First-principles data

1. Sn4SeS3C4N4F4 (Pm): rev-vdW-DF2 ΔH_f -0.65 eV per atom
2. In6NP3As2 (Pm), Ge incorporated on the In sublattice (GeIn) (site 2 of 6), 1 in 12: LDA (remark: doubtful: it includes the strain energy of another functional's geometry) ΔE_sub 0.30 eV
3. zinc-blende MgSe (F-43m), Hf incorporated on the Mg sublattice (HfMg), 1 in 27: r2SCAN ΔE_sub 3.19 eV
4. Ni4Zr3Si2 (P-62m): r2SCAN a 6.326 angstrom, c lattice constant 3.825 angstrom, ρ 7.073 g/cm3, mean nearest-neighbor separation 2.456 angstrom, shortest nearest-neighbor distance 2.438 angstrom